compound	system	method	remark	log₁₀ of the uptake selectivity ratio, TiSi₂(001) over SiO₂, at 250 °C
bare C54-TiSi₂(001) surface relative to amorphous SiO₂ (OH density 4.1 nm⁻²)	initial uptake of MoCl5 after the inhibitor butanal (100 Pa; a layer with a one-molecule gap in each cell wherever it stays), precursor at 10 Pa	transition-state theory on optB88-vdW//r2SCAN+rVV10 (no better than guessing on published processes)	r2SCAN+rVV10 missed its lab check on sticking probabilities; first steps on ideal surfaces, not a film's selectivity; one patch of a glass that a learned potential made; the slab has a lower form; this approach missed its lab check on selectivity	0.0